Formula  Case  Functional  Remark  Result
Ni(CO)4* → Ni(CO)3* + CO* on Al/Ni-terminated NiAl(110) with 22.4 Ni/nm² preadsorbed  0.94 nm² surface supercell  harmonic transition-state theory on optB88-vdW//rev-vdW-DF2  the same calculation in rev-vdW-DF2 missed its lab check on clean surfaces' barriers; may be too fast, as any rise to the separated fragments isn't counted  log10 of the reactive sticking coefficient at 300 °C 0.0
elementary step SiH(CH3)3* → Si(CH3)3* + H* on Si-covered Ru(0001) with 11.8 preadsorbed Si atoms per nm²  1.02 nm² surface supercell  harmonic transition-state theory on RPBE//rev-vdW-DF2  the surface itself rearranges; counts from the reactant's rearranged layer; may be too fast, as any rise to the separated fragments isn't counted  log10 of the reactive sticking coefficient at 300 °C -8.8
reaction HN(CH3)2* → N(CH3)2* + H* on Si-terminated tetragonal MoSi2(112) precovered with 2.4 N(CH3)2 per nm²  1.24 nm² surface supercell  harmonic transition-state theory on r2SCAN+rVV10//rev-vdW-DF2  the same calculation in rev-vdW-DF2 missed its lab check on clean surfaces' barriers; any barrier to entering the layer is left out  log10 of the reactive sticking probability at 300 °C, assuming no blocking by the layer -1.0
reaction Mo(C6H6)2* → Mo(cyclo[CCHCHCHCHCH])(C6H6)* + H* on Mo(110) precovered with 4.6 O per nm²  1.75 nm² surface supercell  harmonic transition-state theory on r2SCAN+rVV10//rev-vdW-DF2  the same calculation in rev-vdW-DF2 missed its lab check on clean surfaces' barriers; any barrier to entering the layer is left out; may be too fast, as any rise to the separated fragments isn't counted  log10 of the reactive sticking probability at 300 °C, assuming no blocking by the layer 0.0
dissociation of adsorbed Al(CH3)3 into adsorbed Al(CH3)2 and CH3 on Cl-precovered, Al-terminated θ-CuAl2(001) (8.2 Cl/nm²)  1.46 nm² surface supercell  harmonic transition-state theory on RPBE//rev-vdW-DF2  the surface itself rearranges; the layer rearranges into a higher form than its reference, and a lower one may exist; any barrier to entering the layer is left out; may be too fast, as any rise to the separated fragments isn't counted  log10 of the reactive sticking probability at 300 °C, assuming no blocking by the layer -18.2
splitting of adsorbed O2 into 2 adsorbed oxygen atoms on the rhodium (111) surface carrying 1.9 cyclopentadienyl groups per square nanometer  1.57 nm² surface supercell  harmonic transition-state theory on optB88-vdW//rev-vdW-DF2  the same calculation in rev-vdW-DF2 missed its lab check on clean surfaces' barriers; any barrier to entering the layer is left out  log10 of the reactive sticking probability at 300 °C, assuming no blocking by the layer 0.0
the reaction N2H4* → 2 NH2* on Ir(111) precovered with 3.9 NH per nm²  1.03 nm² cell  harmonic transition-state theory on RPBE//rev-vdW-DF2  the layer has a lower arrangement that the search missed; the search may have missed a lower arrangement of the layer; any barrier to entering the layer is left out  log10 of the reactive sticking probability at 300 °C, assuming no blocking by the layer -6.0
reaction Ru(tmm)(CO)3* → Ru(CH2C(CH)CH2)(CO)3* + H* on Al-terminated RuAl(100) precovered with 1.9 tmm per nm²  1.61 nm² cell, tmm: trimethylenemethane  harmonic transition-state theory on RPBE//rev-vdW-DF2  any barrier to entering the layer is left out; may be too fast, as any rise to the separated fragments isn't counted  log10 of the reactive sticking probability at 300 °C, assuming no blocking by the layer -16.8